1. Sc3As2Se (Immm), (001) surface, 11.5 Å film: PBEsol surface energy σ 1.65 J m-2
2. CoGe2 (I4/mcm), (101) surface, 9.4 Å film: BLYP (remark: doubtful: it includes the strain energy of another functional's geometry) surface energy σ 0.33 J m-2
3. Ag2CrO2 (P-3m1), (10-10) surface, 10.1 Å film: r²SCAN surface energy σ 1.19 J m-2
4. Ir$_{3}$Se$_{2}$Te$_{4}$(100) slab (C2/m), 9.7 Å thick: PBEsol surface energy σ 0.91 J m-2
5. ZrAgAl(11-20) slab (P6$_{3}$/mmc), 6.8 Å thick: r2SCAN+rVV10 (remark: doubtful: it includes the strain energy of another functional's geometry) surface energy σ 1.83 J m-2
6. ZrAuZn2 (F-43m), (110) surface, 4.5 Å film: r²SCAN surface energy σ 1.24 J m-2
7. VMo4 (R-3m), (0001) surface, 8.9 Å film: PBEsol surface energy σ 3.44 J m-2
8. W5Mo3 (R32), (10-10) surface, 8.2 Å film: optB88-vdW (remark: doubtful: it includes the strain energy of another functional's geometry) surface energy σ 3.58 J m-2
9. LaZnAl(100) slab (Imm2), 9.2 Å thick: WC (remark: doubtful: it includes the strain energy of another functional's geometry) surface energy σ 1.33 J m-2
10. MgInSnBi(110) slab (P4mm), 12.2 Å thick: PET-MAD-S 1.6 (machine-learned potential) surface energy σ 0.37 J m-2
11. Ga$_{2}$AlPAs$_{2}$(010) slab (Imm2), 11.9 Å thick: LDA (remark: doubtful: it includes the strain energy of another functional's geometry) surface energy σ 0.78 J m-2
12. YZn$_{2}$Sn$_{2}$(001) slab (Cmcm), 4.3 Å thick: optPBE-vdW (remark: doubtful: it includes the strain energy of another functional's geometry) surface energy σ 0.82 J m-2
13. V-phase Sc$_{2}$AlSi$_{2}$(100) slab, 16.4 Å thick: HSE06 (remark: doubtful: it includes the strain energy of another functional's geometry) surface energy σ 1.54 J m-2
14. TaRu$_{5}$Si$_{4}$(101) slab (P4/mmm), 8.6 Å thick: r²SCAN surface energy σ 2.78 J m-2
15. Mg$_{2}$Au$_{3}$Ag$_{3}$(100) slab (Immm), 9.6 Å thick: r²SCAN surface energy σ 0.85 J m-2
16. NbRu$_{3}$Ge$_{2}$(110) slab (P4/mmm), 8.5 Å thick: r2SCAN+D3(BJ)+SOC surface energy σ 2.03 J m-2